Computed values

According to LAK on r²SCAN geometries, an O atom (bonded to 3 In; to 3 In and 1 Zn without the defect; 2.76 Å from the defect) at an O vacancy holding two H (charge 0; as two H on metals; the missing O was bonded to 1 In and 2 Zn; nearest metals Zn at 2.2 Å, In at 2.2 Å, Zn at 2.4 Å, In at 2.9 Å and Zn at 3.2 Å) in amorphous In-Ga-Zn-O (In:Ga:Zn = 2:1:3) (remark: such values missed their lab check; a learned potential made the glass) has a quadrupole coupling C_Q of ¹⁷O of 5.00 MHz.
At the LAK on r²SCAN geometries level, an O atom (bonded to 2 In and 2 Zn; 3.01 Å from the defect) at an O vacancy (charge +2; the missing O was bonded to 4 Zn; nearest metals Zn at 1.9 Å, Zn at 2.3 Å, Zn at 2.3 Å, Zn at 2.6 Å and Zn at 3.1 Å) in amorphous In-Zn oxide (In:Zn = 1:5) (remark: such values missed their lab check; a learned potential made the glass) shows a quadrupole coupling C_Q of ¹⁷O of 2.19 MHz.
According to r2SCAN meta-GGA, an O atom (bonded to 2 In and 1 Ga; 2.57 Å from the defect) at interstitial H (charge +1; as a hydroxyl; nearest metals Zn at 2.4 Å, In at 2.6 Å, In at 2.7 Å, Zn at 2.9 Å and Zn at 3.0 Å) in amorphous InGaZnO4 (cooled at 3 K/ps) (remark: such values missed their lab check; a learned potential made the glass) has a quadrupole coupling C_Q of ¹⁷O of 5.73 MHz and a field-gradient asymmetry η of 0.15.
At the r2SCAN meta-GGA level, an O atom (bonded to 1 Ga and 3 Zn at 1.88 to 2.17 Å) in amorphous In-Ga-Zn oxide (In:Ga:Zn = 1:3:6) (defect-free, quenched sample 4) (remark: such values missed their lab check; a learned potential made the glass) shows a quadrupole coupling C_Q of ¹⁷O of 3.46 MHz and a field-gradient asymmetry η of 0.52.
According to r2SCAN meta-GGA, an O atom (bonded to 2 In and 2 Zn at 2.10 to 2.24 Å) in amorphous In-Ga-Zn-O (In:Ga:Zn = 5:1:6) (quenched, defect-free, sample ID 2) (remark: such values missed their lab check; a learned potential made the glass) has a quadrupole coupling C_Q of ¹⁷O of 2.03 MHz and a field-gradient asymmetry η of 0.34.
At the LAK on r²SCAN geometries level, an O atom (bonded to 3 Ga; 2.84 Å from the defect) at an O vacancy holding two H (charge +2; as one H on metal and a hydroxyl; the missing O was bonded to 2 Ga and 1 Zn; nearest metals Ga at 1.7 Å, Ga at 2.1 Å, Zn at 2.2 Å, Zn at 3.3 Å and Zn at 3.5 Å) in amorphous Ga-Zn mixed oxide with a molar Ga-to-Zn ratio of 1:1 (remark: such values missed their lab check; a learned potential made the glass) shows a quadrupole coupling C_Q of ¹⁷O of 5.43 MHz.
According to LAK on r²SCAN geometries, an O atom (bonded to 1 In and 2 Ga; 3.01 Å from the defect) at an O vacancy (charge +2; the missing O was bonded to 1 In, 1 Ga and 2 Zn; nearest metals In at 2.4 Å, Zn at 2.5 Å, Zn at 2.8 Å, Ga at 3.0 Å and Ga at 3.3 Å) in amorphous In-Ga-Zn-O (In:Ga:Zn = 1:3:2) (remark: such values missed their lab check; a learned potential made the glass) has a quadrupole coupling C_Q of ¹⁷O of 4.06 MHz.
At the r2SCAN meta-GGA level, an O atom (bonded to 4 In at 2.10 to 2.50 Å) in amorphous In-Zn oxide (In:Zn = 5:1) (defect-free, quenched sample 1) (remark: such values missed their lab check; a learned potential made the glass) shows a quadrupole coupling C_Q of ¹⁷O of 2.88 MHz and a field-gradient asymmetry η of 0.52.
At the LAK on r²SCAN geometries level, an O atom (bonded to 2 In and 1 Ga; 2.84 Å from the defect) at an O vacancy holding one H (charge +1; as H on metal; the missing O was bonded to 3 In and 1 Zn; nearest metals Zn at 1.9 Å, In at 2.2 Å, In at 2.3 Å, In at 2.7 Å and Zn at 3.6 Å) in amorphous In-Ga-Zn-O (In:Ga:Zn = 1:1:2) (remark: such values missed their lab check; a learned potential made the glass; includes a lasting rearrangement of the glass) shows a quadrupole coupling C_Q of ¹⁷O of 4.99 MHz.
According to HSE06 on r²SCAN geometries, an O atom (bonded to 2 Ga and 1 Zn; 2.74 Å from the defect) at interstitial H (charge -1; as H on metal; nearest metals Zn at 1.6 Å, Zn at 1.8 Å, Zn at 2.8 Å, Zn at 3.2 Å and Ga at 3.3 Å) in amorphous Ga-Zn oxide (Ga:Zn = 1:2) (remark: such values missed their lab check; a learned potential made the glass; usually not the lowest form at this charge; includes a lasting rearrangement of the glass) has a quadrupole coupling C_Q of ¹⁷O of 5.13 MHz.
At the r²SCAN with semicore states level, an O atom (bonded to 3 Ga at 1.90 to 1.93 Å) (the higher in coupling of 2 such) in amorphous Ga$_{2}$O$_{3}$ (quenched, defect-free, sample ID 2) (remark: such values missed their lab check; a learned potential made the glass) shows a quadrupole coupling C_Q of ¹⁷O of 6.48 MHz.
At the r2SCAN meta-GGA level, an O atom (bonded to 1 In and 2 Zn; to 2 In and 2 Zn without the defect; 3.45 Å from the defect) at an O vacancy (charge +2; the missing O was bonded to 4 In; nearest metals In at 2.3 Å, In at 2.3 Å, In at 2.3 Å, In at 2.5 Å and In at 3.3 Å) in amorphous In-Zn mixed oxide with a molar In-to-Zn ratio of 1:1 (remark: such values missed their lab check; a learned potential made the glass; the structure isn't a minimum in HSE06; includes a lasting rearrangement of the glass) shows a quadrupole coupling C_Q of ¹⁷O of 4.00 MHz and a field-gradient asymmetry η of 0.77.
According to LAK on r²SCAN geometries, an O atom (bonded to 2 In, 1 Ga and 1 Zn at 1.92 to 2.22 Å) in amorphous In-Ga-Zn-O (In:Ga:Zn = 1:2:1) (quenched, defect-free, sample ID 3) (remark: such values missed their lab check; a learned potential made the glass) has a quadrupole coupling C_Q of ¹⁷O of 1.40 MHz.
According to r²SCAN with semicore states, an O atom (bonded to 3 In and 1 Ga at 1.88 to 2.24 Å) in amorphous In-Ga-Zn-O (In:Ga:Zn = 4:2:3) (quenched, defect-free, sample ID 5) (remark: such values missed their lab check; a learned potential made the glass; the sign means little, as η is near 1) has a quadrupole coupling C_Q of ¹⁷O of 0.87 MHz.
At the r2SCAN meta-GGA level, an O atom (bonded to 3 In and 1 Ga; to 4 In without the defect; 3.58 Å from the defect) at interstitial H (charge +1; as a hydroxyl; nearest metals Ga at 2.5 Å, Ga at 2.6 Å, In at 2.7 Å, In at 2.8 Å and In at 2.9 Å) in amorphous In-Ga oxide (In:Ga = 2:1) (remark: such values missed their lab check; a learned potential made the glass) shows a quadrupole coupling C_Q of ¹⁷O of -2.17 MHz and a field-gradient asymmetry η of 0.45.
According to HSE06 on r²SCAN geometries, an O atom (bonded to 1 In and 2 Ga at 1.81 to 2.09 Å) in amorphous In-Ga-Zn-O (In:Ga:Zn = 2:3:1) (quenched, defect-free, sample ID 2) (remark: such values missed their lab check; a learned potential made the glass) has a quadrupole coupling C_Q of ¹⁷O of 6.61 MHz.
At the HSE06 on r²SCAN geometries level, an O atom (bonded to 3 Ga; 2.88 Å from the defect) at an O vacancy holding two H (charge +2; as one H on metal and a hydroxyl; the missing O was bonded to 1 In and 2 Ga; nearest metals Ga at 1.6 Å, Ga at 2.0 Å, In at 2.6 Å, Ga at 3.2 Å and Ga at 3.3 Å) in amorphous In-Ga-Zn-O (In:Ga:Zn = 1:4:1) (remark: such values missed their lab check; a learned potential made the glass) shows a quadrupole coupling C_Q of ¹⁷O of 4.89 MHz.
At the LAK on r²SCAN geometries level, an O atom (bonded to 2 In, 1 Ga and 1 Zn; to 1 In, 1 Ga and 1 Zn without the defect; 3.16 Å from the defect) at interstitial H (charge -1; as a hydroxyl; nearest metals Zn at 2.5 Å, In at 2.7 Å, Ga at 2.7 Å, Ga at 2.9 Å and Ga at 3.0 Å) in amorphous In-Ga-Zn oxide (In:Ga:Zn = 2:1:2) (remark: such values missed their lab check; a learned potential made the glass; it may ionize in a larger cell; metals trap two of the electrons, and in HSE06 such forms are almost never as stable as charge +1; includes a lasting rearrangement of the glass) shows a quadrupole coupling C_Q of ¹⁷O of -2.72 MHz.
According to HSE06 on r²SCAN geometries, an O atom (bonded to 2 In and 2 Zn at 1.95 to 2.22 Å) in amorphous In-Zn mixed oxide with a molar In-to-Zn ratio of 1:3 (quenched, defect-free, sample ID 4) (remark: such values missed their lab check; a learned potential made the glass; the sign means little, as η is near 1) has a quadrupole coupling C_Q of ¹⁷O of -1.84 MHz.
According to LAK on r²SCAN geometries, an O atom (bonded to 4 In; 2.66 Å from the defect) at an O vacancy holding one H (charge -1; as H on metal; the missing O was bonded to 3 In; nearest metals In at 1.8 Å, In at 2.0 Å, In at 2.5 Å, Zn at 2.6 Å and In at 3.6 Å) in amorphous In-Ga-Zn oxide (In:Ga:Zn = 3:1:1) (remark: such values missed their lab check; a learned potential made the glass; metals trap two of the electrons, and in HSE06 such forms are almost never as stable as charge +1) has a quadrupole coupling C_Q of ¹⁷O of -1.97 MHz.
At the HSE06 on r²SCAN geometries level, an O atom (bonded to 3 In; 2.90 Å from the defect) at interstitial H (charge +1; as a hydroxyl; nearest metals Zn at 2.4 Å, In at 2.7 Å, In at 2.9 Å, In at 2.9 Å and In at 2.9 Å) in amorphous In-Ga-Zn-O (In:Ga:Zn = 5:1:3) (remark: such values missed their lab check; a learned potential made the glass; includes a lasting rearrangement of the glass) shows a quadrupole coupling C_Q of ¹⁷O of 6.09 MHz.
According to r²SCAN with semicore states, an O atom (bonded to 1 In, 1 Ga and 1 Zn at 1.82 to 2.18 Å) in amorphous In-Ga-Zn-O (In:Ga:Zn = 2:1:1) (quenched, defect-free, sample ID 1) (remark: such values missed their lab check; a learned potential made the glass) has a quadrupole coupling C_Q of ¹⁷O of 4.86 MHz.
At the HSE06 on r²SCAN geometries level, an O atom (bonded to 4 In at 2.17 to 2.30 Å) in amorphous In-Ga-Zn-O (In:Ga:Zn = 10:1:1) (quenched, defect-free, sample ID 2) (remark: such values missed their lab check; a learned potential made the glass) shows a quadrupole coupling C_Q of ¹⁷O of 3.43 MHz.
At the LAK on r²SCAN geometries level, an O atom (bonded to 1 In, 1 Ga and 2 Zn; 3.81 Å from the defect) at interstitial H (charge -1; as H on metal; nearest metals Ga at 1.7 Å, Zn at 1.8 Å, Zn at 2.7 Å, Ga at 3.0 Å and Ga at 3.1 Å) in amorphous In-Ga-Zn-O (In:Ga:Zn = 2:2:1) (remark: such values missed their lab check; a learned potential made the glass; usually not the lowest form at this charge) shows a quadrupole coupling C_Q of ¹⁷O of 4.30 MHz.